Calculated properties

Calculations on Mo substituting for W in WNi4 in I4/m (16.7% Mo) with DFT (PBEsol) yield a density of states within about 0.4 eV of the Fermi energy of 1.019 states/eV per atom.

Calculations on the point defect Li_Mg in Mg₂Pd₃Sn₃ in P6₃/mcm (1 of 8 replaced) with r2SCAN+SOC yield a density of states within about 0.4 eV of the Fermi energy of 0.328 states/eV per atom.

With HISS, we obtain for Nb9Mo7 in Pm-3m a density of states within about 0.4 eV of the Fermi energy of 0.663 states/eV per atom.

Calculations on a neutral C vacancy (site 4 of 6) in TiHf4NbC6 in P3m1 (48-atom cell) with HSE06 hybrid DFT yield a density of states within about 0.4 eV of the Fermi energy of 0.163 states/eV per atom.

With r2SCAN meta-GGA, we obtain for the neutral point defect V_Y (site 2 of 3) in LaY₅As₆ in C2/m (calculated in a cell of 36 atoms) a density of states within about 0.4 eV of the Fermi energy of 0.279 states/eV per atom.

Calculations on Pd₃Cu₂ in I4/mmm with vdW-DF3-opt2 yield a density of states within about 0.4 eV of the Fermi energy of 1.144 states/eV per atom.

Calculations on the point defect In_Sn (site 2 of 3) in Sn₃Ge₁₁ in R3m (1 of 9 replaced) with HSE06 hybrid DFT yield a density of states within about 0.4 eV of the Fermi energy of 0.085 states/eV per atom.

Calculations on RuNi6Zn in P4/mmm with MS-B86bl yield a density of states within about 0.4 eV of the Fermi energy of 1.318 states/eV per atom.

Calculations on Zr₄Ni₇PdSb₄ in P6̄m2 (close dopant pair) with HSE12s yield a density of states within about 0.4 eV of the Fermi energy of 0.443 states/eV per atom.

Calculations on the neutral point defect Ge_Al in Ca₃AuAl₃Ge₂ in P31m (calculated in a cell of 27 atoms) with HSEsol yield a density of states within about 0.4 eV of the Fermi energy of 0.182 states/eV per atom.

Calculations on Sc₃O in P6₃22 with DFT-LDA yield a density of states within about 0.4 eV of the Fermi energy of 1.280 states/eV per atom.

With HSE06 hybrid DFT, we obtain for the point defect Cd_Sn (site 1 of 3) in CaNb₆Sn₆ in P6/mmm (1 of 12 replaced) a density of states within about 0.4 eV of the Fermi energy of 0.465 states/eV per atom.

Calculations on the point defect Si_Bi in Pd₂AuBi in Fm3̄m (1 of 8 replaced) with r2SCAN+SOC yield a density of states within about 0.4 eV of the Fermi energy of 0.371 states/eV per atom.

Calculations on InAlNSb in P3m1 with MS-PBEl yield a density of states within about 0.4 eV of the Fermi energy of 0.200 states/eV per atom.

Calculations on Y₂₁Se₁₂Cl₂ in P3̄ (pair in the far arrangement) with r2SCAN meta-GGA yield a density of states within about 0.4 eV of the Fermi energy of 0.667 states/eV per atom and an E_int of the pair (< 0 for attraction) of 0.013 eV.

Calculations on the point defect C_N (3-fold site) in BaHf₃N₄ in P6₃/mmc (1 of 24 replaced) with r2SCAN meta-GGA yield a density of states within about 0.4 eV of the Fermi energy of 0.249 states/eV per atom.

With HSEsol, we obtain for the neutral point defect V_N (next to 1 Hf and 5 Ti) in Ti₃HfCN₃ in Amm2 (calculated in a cell of 32 atoms) a density of states within about 0.4 eV of the Fermi energy of 0.295 states/eV per atom.

Calculations on the point defect As_Ta (site 2 of 2) in 6R-TaSe₂ (1 of 8 replaced) with rVV10+SOC yield a density of states within about 0.4 eV of the Fermi energy of 0.402 states/eV per atom.

Calculations on the point defect Sn_Sb (5-fold site) in CuTi₂Sb₃ in P4̄m2 (1 of 12 replaced) with DFT (PBEsol) yield a density of states within about 0.4 eV of the Fermi energy of 0.746 states/eV per atom.

Calculations on the point defect Na_Ca in CaAuIn₂ in Cmcm (1 of 8 replaced) with r2SCAN meta-GGA yield a density of states within about 0.4 eV of the Fermi energy of 0.311 states/eV per atom.

With DFT (PBEsol), we obtain for the neutral point defect Baᵢ in Ba₂Pd₆SiP in R3̄m (calculated in a cell of 30 atoms) a density of states within about 0.4 eV of the Fermi energy of 0.394 states/eV per atom.

With r2SCAN meta-GGA, we obtain for Si₈Ge₃C₃Sn₂ in Pm a density of states within about 0.4 eV of the Fermi energy of 0.100 states/eV per atom and an E_mix (ref. Si₄C₃Sn and Si₄Ge₃Sn, both R3m) of 172.2 meV per atom.

Calculations on Ag substituting for Rh in Y3RhSi3 in P-1 (1 in 4) with HSE06 hybrid DFT yield a density of states within about 0.4 eV of the Fermi energy of 0.425 states/eV per atom.

With LAK, we obtain for Pd₁₀CdGaAs₂ in Pmmm (remark: doubtful: the average over energy may be far from the value at the Fermi level itself, and can even change the other way) a density of states within about 0.4 eV of the Fermi energy of 0.272 states/eV per atom.

Calculations on FeCo₃PtNi₃ in R3̄m with DFT (PBEsol) yield a density of states within about 0.4 eV of the Fermi energy of 1.125 states/eV per atom, a spin polarization around the Fermi energy of -54.65 % and a max. atomic spin moment ms of 2.862 μB.

With N12, we obtain for the neutral point defect V_In in Pd₈In₂Bi in P4/mmm (calculated in a cell of 33 atoms) a density of states within about 0.4 eV of the Fermi energy of 0.654 states/eV per atom.

With HSE06 hybrid DFT, we obtain for the neutral point defect V_N in Ta₄Al₂CN in P3̄m1 (calculated in a cell of 32 atoms) a density of states within about 0.4 eV of the Fermi energy of 0.306 states/eV per atom.

Calculations on the point defect H_O (3-fold site) in orthorhombic SrCuO₂ (1 of 16 replaced) with HSE06 hybrid DFT yield a density of states within about 0.4 eV of the Fermi energy of 0.122 states/eV per atom.

Calculations on the point defect Hf_Ti (6-fold site) in Ti₅CuSb₂ in I4/mcm (with 10% hafnium) with AM05 yield a density of states within about 0.4 eV of the Fermi energy of 1.175 states/eV per atom.

With HSE12, we obtain for Cl substituting for C (next to 3 Hf and 3 Zr) in Hf3Zr2C2N3 in Cm (1 in 6) a density of states within about 0.4 eV of the Fermi energy of 0.213 states/eV per atom.

With OFR2, we obtain for Ta substituting for Al (6-fold site) in Cu2Al3 in P-3m1 (1 in 27) a density of states within about 0.4 eV of the Fermi energy of 0.329 states/eV per atom.

Calculations on the neutral point defect V_Se (site 1 of 9) in HfPt₄Se₉Te in P3m1 (calculated in a cell of 45 atoms) with GFN1-xTB (tight binding) yield a density of states within about 0.4 eV of the Fermi energy of 0.440 states/eV per atom.